Computed values

mBEEF run on WIrRh (space group P21/m) (remark: doubtful: it includes the strain energy of another functional's geometry) finished: energy of formation = -0.27 eV/atom
r2SCAN+rVV10 run on Co2NiGe2 (space group P-6m2) (remark: not the ground state) finished: net moment = 0.49 μB/atom
r²SCAN run on PbIn2F4, neutral antisite Pb on the In sublattice in a sheet, 28-atom cell, from the pure elements finished: defect formation energy = 1.57 eV
mBEEF run on In4ZnCa5, (110)-oriented slab, about 8 Å thick, with Tl for the outermost In finished: density of states within about 0.2 eV of the Fermi level = 0.712 states/eV per atom
GGA-PBEsol run on Hf3C2 (space group R-3m), (11-20) surface, 8.2 Å film finished: surface energy = 3.04 J/m2
AM05 run on Be4Sn4P4Bi3Sb (space group P1) finished: density of states within about 0.4 eV of the Fermi level = 0.063 states/eV per atom
rev-vdW-DF2 run on As5Te7I (space group P1), neutral As vacancy (site 4 of 5), 26-atom cell, from the pure elements finished: defect formation energy = 1.61 eV
DFT-LDA run on In8PAs3Sb4 (space group Pm), neutral As-on-Sb antisite (site 4 of 4), 32-atom cell, from the pure elements (remark: doubtful: it includes the strain energy of another functional's geometry) finished: defect formation energy = -0.05 eV
PET-OMat-S (machine-learned potential) run on Ni3V (space group Pmmn), (001) facet, 8.7 Å film finished: surface energy = 2.32 J/m2
SevenNet-0 (machine-learned potential) run on InNi2La (space group R-3m) finished: shear modulus (Hill average) = 24.39 GPa, Young's modulus (Hill average) = 65.46 GPa, elastic constant C11 = 124.5 GPa, elastic constant C12 = 69.30 GPa, elastic constant C13 = 45.80 GPa, elastic constant C33 = 79.17 GPa
HSE run on Mg5SSe4 (space group Immm), substitutional As on the S site, 1 in 7 finished: lattice constant a = 3.849 Å, lattice constant b = 5.425 Å, lattice constant c = 19.09 Å, mean distance from the doped site to its 6 nearest neighbours = 2.742 Å, change in volume per atom = 0.568 %
HSE run on SnMgCs2Te4 (space group I-42m) finished: lattice constant a = 9.299 Å, lattice constant c = 7.500 Å, density = 4.708 g/cm³, mean distance to the nearest neighbour = 3.024 Å, shortest distance between two atoms = 2.768 Å
r²SCAN run on SnFe8 (space group I4/mmm) (remark: doubtful: it relaxed to a cell whose proportions differ from the given one's by over 8%) finished: net moment = 2.41 μB/atom
HSE run on AlBaAsPO8 (space group P3m1) finished: volume = 14.3 Å³/atom
r²SCAN run on Sn2Pd6P (space group P31m), substitutional Al on the Sn site, 1 in 12 finished: substitution energy = -1.05 eV
PET-OMat-S (machine-learned potential) run on Pd3Se (space group Cmcm) finished: bulk modulus = 108 GPa
PBEsol+DMFT run on IrCoPbO6 (space group P312), neutral Pb interstitial, 27-atom cell finished: largest lasting moment of a d shell in the paramagnet = 0.074 μB, largest instantaneous moment of a d shell = 1.222 μB
r2SCAN+rVV10 run on ScSb3Se4Te2 (space group P1), neutral Te vacancy (site 1 of 2), 30-atom cell, from the pure elements (remark: doubtful: it includes the strain energy of another functional's geometry) finished: defect formation energy = 1.51 eV
PET-MAD-S 1.6 (machine-learned potential) run on In3AlAs4 (space group Amm2), Ga substituting for In (site 1 of 2), 1 in 12 finished: substitution energy = -0.07 eV
HSE run on Hg4CdSSe4 (space group Imm2), (010) facet, 6.5 Å film finished: calculated band gap = 1.36 eV
optPBE-vdW run on Ta2PdTe6 (space group C2/m), 2D sheet, 2 layers finished: calculated band gap = 0.00 eV
r²SCAN run on Au5AgPd3Mn2 (space group Cm) finished: density of states within about 0.4 eV of the Fermi level = 0.338 states/eV per atom, spin polarisation near the Fermi level = -17.71 %, largest spin moment on one atom = 4.367 μB, energy of mixing from Mn2Pd3Au6 and Mn2Pd3Ag6 in the C2/m structure = -15.28 meV/atom
LAK run on PdHf6Sb (space group Pm-3) (remark: doubtful: it includes the strain energy of another functional's geometry) finished: energy of formation = -0.18 eV/atom
r2SCAN+D3(BJ) run on Al5Rh4Nb (space group P4/mmm), (110) facet, 8.3 Å film finished: calculated band gap = 0.00 eV